With r2SCAN meta-GGA, we obtain for hexagonal InAgGd [P-62m, No. 189] an E_f of -0.47 eV per atom.